DFT-r2SCAN predicts that LuMnPdRh (F-43m) has a volume per atom of 16.8 Å3/atom.